{"compound": "Y3Ga3Al", "space_group": "C2/m", "method": "DFT (r2SCAN)", "enthalpy of formation [eV/atom]": -0.7}
{"compound": "BaIr2Ga3", "space_group": "Cmcm", "system": "193Ir Mössbauer resonance", "method": "DFT (r2SCAN)", "Ir IS vs. Ir metal [mm/s]": -0.31}
{"compound": "Sr3Rh2Au2Ge4", "space_group": "Immm", "method": "DFT (r2SCAN)", "product of resistivity and electron mean free path along the least favourable axis [×10⁻¹⁶ Ω m²]": 67.2}
{"compound": "Ir2VTe6", "space_group": "C2/m", "method": "DFT (r2SCAN)", "B/G ratio": 1.69, "longitudinal speed of sound [km/s]": 3.84, "transverse speed of sound [km/s]": 2.21, "Debye velocity [km/s]": 2.45, "Debye temperature TD [K]": 250, "minimum lattice thermal conductivity κ_min [W/(m K)]": 0.54}
{"compound": "CuU3O10", "space_group": "P-1", "method": "r2SCAN+U", "U–O nearest-neighbor distance [angstrom]": 1.80, "Cu–O nearest-neighbor distance [angstrom]": 1.96}
{"compound": "C18H26CuN4O8S2", "space_group": "P-1", "method": "r2SCAN+rVV10", "elastic stiffness C11 [GPa]": 22.9, "elastic stiffness C12 [GPa]": 12.3, "elastic stiffness C13 [GPa]": 15.2, "elastic stiffness C22 [GPa]": 50.5, "elastic stiffness C23 [GPa]": 15.0, "elastic stiffness C33 [GPa]": 31.7}
{"compound": "GdCuGa3", "space_group": "I4mm", "method": "DFT (r2SCAN)", "Gd 5d PDOS at EF (states/eV/Gd atom)": 0.45, "Gd 4f PDOS at EF (states/eV/Gd atom)": 0.041, "Cu 3d PDOS at EF (states/eV/Cu atom)": 0.069, "Ga 4s PDOS at EF (states/eV/Ga atom)": 0.026, "Ga 4p PDOS at EF (states/eV/Ga atom)": 0.19}
{"compound": "CuAuZn2", "space_group": "I-4m2", "method": "DFT (r2SCAN)", "enthalpy of formation [eV/atom]": -0.2}